CaInGe (P-62m, No. 189) was studied in DFT (r2SCAN), where its elastic constant (C11) equals 78.9 GPa, its elastic constant (C12) equals 39.8 GPa, its elastic constant (C13) equals 31.1 GPa, its elastic constant (C33) equals 85.1 GPa and its elastic constant (C44) equals 13.6 GPa.

Within r2SCAN+rVV10, Ba4BiAsO (Cmcm) is found to have a quadrupole coupling size (As) of 36.0 MHz, a highest NQR line (As) of 20.1 MHz, a field gradient Vzz (O) of 4.12 ×10²¹ V/m², a field gradient's asymmetry (O) of 0.02, a quadrupole coupling size (O) of 2.55 MHz and a highest NQR line (O) of 0.765 MHz.

Pt2CuSi4 (R-3m, No. 166) was studied in DFT (r2SCAN), where its states at the Fermi level per eV per atom of its element (Pt 5d) equals 0.17, its states at the Fermi level per eV per atom of its element (Cu 3d) equals 0.17 and its states at the Fermi level per eV per atom of its element (Si 3p) equals 0.31.

ordered Mg0.75Zn0.25O (Cmmm, No. 65) was studied in DFT (r2SCAN), where its elastic constant (C11) equals 338 GPa, its elastic constant (C12) equals 119 GPa, its elastic constant (C13) equals 61.8 GPa, its elastic constant (C22) equals 287 GPa, its elastic constant (C23) equals 113 GPa and its elastic constant (C33) equals 344 GPa.

LiSrLa3MnO8 (Amm2, No. 38) was studied in r2SCAN+U shifted to the HSE06 gap, where its refractive index at long wavelengths equals 2.12, its electronic permittivity equals 4.48, its refractive index at 589 nm equals 2.17, its birefringence at long wavelengths equals 0.068, its birefringence at 589 nm equals 0.078 and its Abbe number equals 26.

KInBrCl (P4mm) was studied in r2SCAN+rVV10, where its electrons per atom (filled shells, K 3p) equals 6.0, its band centre from the valence band top (filled shells, K 3p) equals -14.09 eV, its electrons per atom (filled shells, In 5s) equals 1.9, its band centre from the valence band top (filled shells, In 5s) equals -3.20 eV, its electrons per atom (filled shells, In 5p) equals 0.9 and its electrons per atom (filled shells, Br 4p) equals 5.4.

NbRhPtCu (I-4m2) was studied in DFT (r2SCAN), where its states at Fermi level with spin-orbit coupling equals 0.41 per eV per atom and its cohesive energy with spin-orbit coupling equals 5.70 eV/atom.

Within r2SCAN+rVV10, Rb2CeP2S7 (C2, No. 5) is found to have a distance to the next valence band of its spin of 0.01 eV and a distance to the valence top of the other spin of 1.07 eV.

CsCeTeCl2 (Cmcm, No. 63) was studied in r2SCAN+rVV10, where its sizes of spin moments (with spin-orbit coupling, Ce) equals 1.00 μB.

RbCuGaF6 (C2, No. 5) was studied in r2SCAN shifted to the HSE06 gap, where its refractive index at 589 nm (at 37° from c) equals 1.37, its refractive index at 589 nm (at 39° from a) equals 1.39 and its refractive index at 589 nm (along b) equals 1.41.

Li2Ge3Br8 (C2/m, No. 12) was studied in r2SCAN+rVV10, where its energy above hull equals 23 meV/atom, its cohesive energy equals 3.00 eV/atom and its density equals 4.16 g/cm³.

LaMn4Se8 (R-3m) was studied in r2SCAN+rVV10, where its resistivity times mean free path along worst axis equals 53.5 ×10⁻¹⁶ Ω m² and its spin polarisation of current equals 100 %.